We ran PET-OMat-S (machine-learned potential) on neutral interstitial carbon in Fe4NiGa2 (R-3m) (28-atom cell, from the pure elements) and found that its defect formation energy is 1.4 eV. We ran LDA on a neutral copper vacancy defect in Ca4IrCu (C2/c) (24-atom cell, from the pure elements) (remark: doubtful: it includes the strain energy of another functional's geometry) and found that its defect formation energy is -0.1 eV. We ran r2SCAN on a (110)-oriented La3Cu2Zn surface (P4/mmm) (5.1 Å film) and found that its surface energy γ is 0.8 J/m². When a (110)-oriented ScAg4 surface (I4/m) (13.8 Å film) is calculated with AM05, the work function φ is 4.0 eV. When a neutral cadmium vacancy defect in MgCdZn2Te4 (I-4) (40-atom cell, from the pure elements) is calculated with HSE06 (remark: doubtful: it includes the strain energy of another functional's geometry), the defect formation energy is 3.5 eV. When a sheet of Sn3Te2S4 is calculated with r2SCAN, the average nearest-neighbor distance ⟨d_NN⟩ is 2.642 Å, the vertical height h between the lowest and highest atoms is 3.658 Å, the a-axis length is 6.614 Å, the lattice parameter b is 11.45 Å and the average distance from Te to its 3 nearest neighbors is 2.907 Å. When a (010)-oriented Ir5Pt surface (Cmmm) (11.6 Å film) is calculated with r2SCAN, the surface energy γ is 3.4 J/m². When a neutral gold vacancy defect in NiAu2Zn (P4/mmm) (32-atom cell) is calculated with r2SCAN, the density of electronic states g(E) within roughly 0.4 eV on either side of the Fermi level is 0.470 states/eV per atom. When aluminum on the bismuth site (next to 3 S) in sulphotsumoite (Bi3Te2S) (1 in 18) is calculated with rVV10, the energy of substitution is -0.7 eV. We ran PBEsol+D3(BJ) on a (010)-oriented Ag2GeS2Te surface (Imm2) (17.8 Å film) and found that its ionization potential is 5.0 eV. When neutral antisite selenium on the antimony sublattice (site 2 of 2) in Ge3Sb2Se2Te4 (Cm) (33-atom cell, from the pure elements) is calculated with LDA (remark: doubtful: it includes the strain energy of another functional's geometry), the defect formation energy is 0.9 eV. When the (101) surface of BaAlSiF (P4/nmm) (11.5 Å film) is calculated with HSE06, the ionization potential is 3.9 eV. We ran r2SCAN on Pb4Cd2Te5Se (C2/m) and found that its E_form is -0.5 eV/atom. When a neutral nitrogen vacancy defect (next to 2 Hf, 2 Ti and 2 Zr) in Hf3Zr3Ti2N8 (Cm) (48-atom cell) is calculated with r2SCAN, the density of electronic states g(E) within roughly 0.4 eV on either side of the Fermi level is 0.365 states/eV per atom. When a (100)-oriented AgBGeO4 surface (I-4) (12.1 Å film) is calculated with optB86b-vdW, the ionization potential is 5.5 eV. We ran r2SCAN on a (11-20)-oriented FeCoNi2 surface (P-3m1) (3.7 Å film) and found that its average nearest-neighbor distance ⟨d_NN⟩ is 2.357 Å, its separation of the film's two opposite outermost atomic planes is 2.378 Å and its smallest interatomic separation is 2.246 Å.